Simulation summary

formula	symmetry	system	theory	remark	result
gaseous BHBr	-	name: bromohydridoboron	ωB97M-V without VV10//ωB97X-D3(BJ)	-	magnitude of the dipole moment 0.49 D
pristine Ru(0001)	-	reaction [C5H14NSi]* + HfI4 → I* + [C5H14NSi]HfI3* at a full inhibitor layer of (dimethylamino)trimethylsilane (bound by SiMe3(NMe2) → SiC5H14N* + ½ H2; 1.9 per nm²), 1.57 nm² supercell, gas pressure 10 Pa	transition-state theory on rev-vdW-DF2//r²SCAN+rVV10	not checked against measurements; an unconfirmed saddle; the product can fall back, so it assumes a further step that takes 1 s; with estimated vibrations	log₁₀ of the net reaction rate per surface site (s⁻¹) at 150 °C, side reactions ignored -7.4; log₁₀ of the net reaction rate per surface site (s⁻¹) at 250 °C, side reactions ignored -8.7; log₁₀ of the net reaction rate per surface site (s⁻¹) at 350 °C, side reactions ignored -9.6
P42/nmc-phase Hf0.5Zr0.5O2 with 6.25% Y and 3.12% Ce cation substitution, compensated by vacancies on 1.56% of the O sites	-	fully relaxed Zr15Hf14Y2CeO63 supercell, one special quasi-random structure	r²SCAN+rVV10	-	short lattice constant of the pseudocubic cell 5.096 angstrom; intermediate pseudocubic lattice constant 5.112 angstrom; longest edge of the pseudocubic cell 5.171 angstrom
amorphous HfO2 with 6.7 OH/nm²	-	tetrakis(dimethylamido)hafnium adsorbed on a full inhibitor layer of bis(dimethylamino)dimethylsilane (bound by SiMe2(NMe2)2 + H* → SiC4H12N* + C2H7N; 1.7 per nm²), less one molecule per cell,, 1.19 nm² supercell, gas pressure 10 Pa	transition-state theory on optB88-vdW//r²SCAN+rVV10	not checked against measurements; one patch of a glass that a learned potential made; with estimated vibrations	log10(θ) at adsorption-desorption equilibrium for the intact molecule, 250 °C, reactions ignored -0.2
t-ZrO2:Al (P42/nmc) with 6.25% Al on the cation sublattice and 1.56% charge-compensating V_O on the O sublattice	-	Zr30Al2O63 SQS supercell, one configuration, matched to the polar phase's (111) plane at -3% biaxial strain, own lowest-energy orientation	GGA-PBEsol	not checked against measurements	short lattice constant of the pseudocubic cell 5.045 angstrom; intermediate pseudocubic lattice constant 5.054 angstrom; longest edge of the pseudocubic cell 5.215 angstrom
alpha-alumina	#167	point defect Cr_Al, N↑ − N↓ equivalent to 3 μB at q = 0 and 4 μB at q = -1	DD-r²SCAN	-	acceptor ionization energy (0/-) 6.85 eV; (0/-) level's depth below the conduction band minimum 3.30 eV
OH-terminated α-cristobalite SiO2(101) with 4.9 single Si-OH groups per nm²	-	band of the C-C stretch of CH bonded to two C and Hf (mixed with the bend of CH bonded to two C and Hf; C-C stretch of CH3 bonded to C; the 3rd highest in wavenumber of 3 such; 2 modes per cell) at the reacting site after the step O-H* + Hf(MeCp)2Me(OMe) → O-Hf(MeCp)2(OMe)* + CH4, 1.6 nm² per periodic cell	r²SCAN+rVV10	not checked against measurements; the product may have lower forms	IR intensity per cell with the field normal to the surface 0.1 km/mol
amorphous In-Ga mixed oxide with a molar In-to-Ga ratio of 3:1	-	O atom (bonded to 3 In and 1 Ga; 3.07 Å from the defect) at interstitial H (charge +1; as a hydroxyl; nearest metals In at 2.4 Å, Ga at 2.6 Å, In at 2.7 Å, In at 2.9 Å and Ga at 3.2 Å)	r²SCAN	such values missed their lab check; a learned potential made the glass	¹⁷O quadrupole coupling C_Q (eQV_zz/h) 1.07 MHz; quadrupolar asymmetry 0.24